r2SCAN+D3(BJ)-ATM+SOC predicts that tetragonal Ga2In2Mg (P4/mbm, tetragonal) has a density of states N(E) averaged over approximately EF ± 0.4 eV of 0.412 states/eV per atom. hybrid DFT (HSE06) gives Y_Pd in trigonal In3Pd2 (P-3m1, trigonal) (1 of 18 replaced) a density of states N(E) averaged over approximately EF ± 0.4 eV of 0.255 states/eV per atom. DFT (LDA) gives triclinic Al2Ga6N5As3 (P1, triclinic) a density of states N(E) averaged over approximately EF ± 0.4 eV of 0.060 states/eV per atom. DFT-PBEsol predicts that Re_Si (site 2 of 2) in trigonal palladium silicide (Pd2Si) (P31m, trigonal) (1 of 9 replaced) has a density of states N(E) averaged over approximately EF ± 0.4 eV of 0.328 states/eV per atom. DFT-PBEsol predicts that Hf2ZrW3C6 (C2/m) has a density of states N(E) averaged over approximately EF ± 0.4 eV of 0.282 states/eV per atom. HSEsol+SOC gives Fe_Ni (next to 7 Al, 1 Cu and 6 Ni) in monoclinic Al5CuNi6 (C2/m, monoclinic) (1 of 12 replaced) a density of states N(E) averaged over approximately EF ± 0.4 eV of 0.365 states/eV per atom. DFT (LDA) predicts that Fe substituting for Co in Ta2Co (I4/mcm) (1 in 8) has a density of states N(E) averaged over approximately EF ± 0.4 eV of 0.967 states/eV per atom. vdW-DF2 predicts that P_Se (site 1 of 4) in trigonal Pt3SnSe8 (P-3m1, trigonal) (1 of 32 replaced) has a density of states N(E) averaged over approximately EF ± 0.4 eV of 0.180 states/eV per atom.